At the DFT-HSE06 level, a Cu_Au× center (site 1 of 2) in orthorhombic Ba2Au3Cu (space group Fmmm, No. 69) (36-atom supercell) shows an electronic DOS in a window of about ±0.4 eV centered on the Fermi energy of 0.326 states/eV per atom.
At the HSEsol level, the (100) surface of K2CdSbH (space group P21/m) (7.1 Å film) shows an IP of 2.23 eV.
At the MVS level, MgTl2SiTe2Se2 (space group C2) shows an effective mass of electrons of 0.36 mₑ.
At the DFT-r2SCAN level, a Ga_In× center (next to 3 As and 1 Sb) in monoclinic In2Ga3AsSb4 (space group Cm, No. 8) (30-atom simulation cell, with respect to the elemental phases) shows a formation energy of 0.13 eV.
According to r2SCAN+D3(BJ), a two-dimensional (2D) nanosheet of lizardite (Mg3H4Si2O9) (space group P31m, No. 157) (2 ML) has a calculated minimum direct band gap of 0.280 eV.
According to DFT-r2SCAN, monoclinic La2Pd7PtAl6 (space group Pm, No. 6) has a V/N of 17.7 A^3/atom.
According to DFT-r2SCAN, the (001) facet of tetragonal Nb2Cu (space group P4/nmm, No. 129) (film 9.0 angstroms in thickness) has a surface energy per unit area of 3.00 J m⁻².
At the DFT-PBEsol level, the (001) surface of Hf2TiNi2 (space group Immm) (4.2 Å film) shows a vacuum work function of 3.46 eV.
At the DFT-r2SCAN level, the (101) facet of tetragonal Ti5MnRh4 (space group P4/mmm, No. 123) (film 5.8 angstroms in thickness) shows a surface energy per unit area of 2.61 J m⁻².
According to DFT-r2SCAN, cubic zirconium(IV) selenide (ZrSe2) (space group Fd-3m, No. 227) has a Voigt–Reuss–Hill shear modulus of 25.48 GPa, a Young's modulus (Voigt–Reuss–Hill average) of 62.77 GPa, an elastic stiffness coefficient c11 of 63.27 GPa, an elastic stiffness coefficient c12 of 26.87 GPa, an elastic stiffness coefficient c44 of 31.92 GPa and a Hill-averaged Poisson ratio of 0.232.
At the DFT-PBEsol level, a V_Ni× center (site 2 of 2) in hexagonal PtNi6Sn (space group P-6m2, No. 187) (24-atom supercell) shows an electronic DOS in a window of about ±0.4 eV centered on the Fermi energy of 1.446 states/eV per atom, a DOS spin polarization near EF of -19.91 %, a total magnetization of the cell of 4.338 μB and a maximum local spin moment of 0.313 μB.
According to PBEsol+DMFT, Nb substituting for Ir in CrIr3 (space group Pm-3m) (8.33% Nb) has a maximum PM-phase persistent d-shell moment of 1.084 μB and a max. instantaneous d moment of 2.291 μB.
At the DFT-HSE06 level, the (110) facet of tetragonal MnBiO4 (space group I41/amd, No. 141) (film 7.7 angstroms in thickness) shows a net spin moment of 0.33 Bohr magnetons per atom.
According to DFT-r2SCAN, monoclinic Hf2PtGa2 (space group C2/m, No. 12) has a formation enthalpy of -0.79 eV atom⁻¹.
According to DFT-r2SCAN, the (100) facet of tetragonal Ti5Zn2Al (space group I4/mmm, No. 139) (film 4.0 angstroms in thickness) has an avg. NN distance rNN of 2.631 Å, a geometric slab thickness excluding atomic radii of 2.044 Å and a smallest interatomic separation of 2.593 Å.
At the DFT-r2SCAN level, a V_Cd× center (site 5 of 6) in rhombohedral Cd6ZnTe7 (space group R3m, No. 160) (42-atom simulation cell, with respect to the elemental phases) shows a formation energy of 2.87 eV.
According to HSE12s, an Ag_Au center in tetragonal Pd2NiAu (space group P4/mmm, No. 123) (25% Ag substitution) has an electronic DOS in a window of about ±0.4 eV centered on the Fermi energy of 0.225 states/eV per atom, a DOS spin polarization near EF of -18.26 %, a total magnetization of the cell of 7.507 μB and a maximum local spin moment of 1.701 μB.
At the DFT-r2SCAN level, hexagonal Nb2CoAl3 (space group P63/mmc, No. 194) shows a lattice parameter a of 5.119 Å, a unit cell dimension c of 7.751 Å, a volumetric mass density of 6.149 g cm⁻³, an avg. NN distance rNN of 2.557 Å and an average distance from Co to its 6 nearest neighbors of 2.436 Å.
According to DFT-PBEsol, the (010) facet of monoclinic Al5P4Sb (space group Cm, No. 8) (film 4.0 angstroms in thickness) has an electron affinity (EA) of 3.83 eV.
According to SevenNet-0 (machine-learned potential), Y2IrIn (space group P4/mmm) (remark: doubtful: it relaxed to a cell whose proportions differ from the given one's by over 8%; without LO-TO splitting) has a highest-frequency Γ mode without LO–TO splitting of 146 cm-1.
At the r2SCANh level, rhombohedral SnGe3O6 (space group R3, No. 146) shows a calculated band gap of 3.88 eV.
According to DFT-HSE06, a Ge_Fe center in L21 Co2FeAl (site fraction 1/8) has an electronic DOS in a window of about ±0.4 eV centered on the Fermi energy of 0.406 states/eV per atom, a DOS spin polarization near EF of -32.30 %, a total magnetization of the cell of 39.38 μB and a maximum local spin moment of 3.223 μB.
At the PET-OMat-S (machine-learned potential) level, orthorhombic CaMgS2 (space group Cmcm, No. 63) (remark: doubtful: the cell is unstable against strain in DFT) shows a Voigt–Reuss–Hill shear modulus of 19.90 GPa, a Young's modulus (Voigt–Reuss–Hill average) of 53.05 GPa, a Hill-averaged Poisson ratio of 0.333, a longitudinal sound velocity vl (polycrystalline) of 5.805 km s⁻¹, an aggregate shear-wave velocity VS of 2.904 km s⁻¹ and a θD from elastic constants of 343.0 K.
According to r2SCAN+SOC, a Sn_S× center (site 4 of 7) in monoclinic Sn4S7Te (space group Pm, No. 6) (24-atom simulation cell, with respect to the elemental phases) (remark: doubtful: it includes the strain energy of another functional's geometry) has a formation energy of 1.98 eV.